DFT results

L12 Pd$_3$V, +4.5% strain applied along the [001] axis | DFT-r2SCAN | density 10.35 g/cm³ | mean distance to the nearest neighbour 2.708 Å | shortest distance from Pd to its first shell of neighbours 2.708 Å | longest distance from Pd to its first shell of neighbours 2.787 Å | mean transverse strain -1.215 %
Sn2BiScSe2S3 [Cm] | DFT-PBEsol | density 5.409 g/cm³ | mean distance to the nearest neighbour 2.655 Å | lattice constant a 12.71 Å | lattice constant b 5.649 Å | lattice constant c 8.958 Å | β of the conventional cell 134.6 °
Cu2CdGeSe4 [P1] | DFT-r2SCAN | density 5.627 g/cm³ | mean distance to the nearest neighbour 2.431 Å | lattice constant a 6.928 Å | lattice constant b 6.945 Å | lattice constant c 8.121 Å [measured: Cu2CdGeSe4 (α, stannite type, I-42m): density 5.45 g/cm³]
BiAg$_2$PO$_6$ [C2/m] | DFT-HSE06 | density 6.425 g/cm³ | mean distance to the nearest neighbour 1.824 Å | lattice constant a 13.40 Å | lattice constant b 6.740 Å | lattice constant c 6.316 Å | β of the conventional cell 91.08 °
InKCs$_2$H$_4$ [Cm] | DFT-r2SCAN | density 3.306 g/cm³ | mean distance to the nearest neighbour 2.420 Å | lattice constant a 8.926 Å | lattice constant b 8.478 Å | lattice constant c 5.626 Å | β of the conventional cell 90.48 °
VGaTi$_3$Se$_8$ [R3m] | DFT-PBEsol | density 5.516 g/cm³ | mean distance to the nearest neighbour 2.448 Å | lattice constant a 7.276 Å | lattice constant c 17.65 Å | mean distance from the Ti site to its 6 nearest neighbours 2.573 Å
K2Au4AsP [C2], C2 order | DFT-PBEsol | density 6.508 g/cm³ | mean distance to the nearest neighbour 2.669 Å | lattice constant a 7.816 Å | lattice constant b 15.30 Å | lattice constant c 13.04 Å | β of the conventional cell 107.4 °
GeSiO4 [Cm], Cm order with 50% unlike pairs | DFT-r2SCAN | density 2.453 g/cm³ | mean distance to the nearest neighbour 1.654 Å | lattice constant a 9.841 Å | lattice constant b 10.40 Å | lattice constant c 9.845 Å | β of the conventional cell 117.7 °